DFT results

rVV10 predicts that a neutral S-on-Sn antisite in VSnS3Te (P3m1) (24-atom cell) has an electronic density of states near the Fermi level (within about 0.4 eV) of 0.480 states/eV per atom, a spin polarization ratio near the Fermi energy of 68.51 %, a net spin magnetic moment per cell of 4.597 Bohr magnetons and a maximum site-projected spin moment of 1.241 Bohr magnetons.
DFT-HSE06 gives the neutral iron vacancy (V_Fe) (next to 8 Fe) in Fe5GaAl2 (I4/mmm, No. 139) (32-atom cell) an electronic density of states near the Fermi level (within about 0.4 eV) of 0.272 states/eV per atom, a spin polarization ratio near the Fermi energy of -18.94 %, a net spin magnetic moment per cell of 47.49 Bohr magnetons and a maximum site-projected spin moment of 2.988 Bohr magnetons.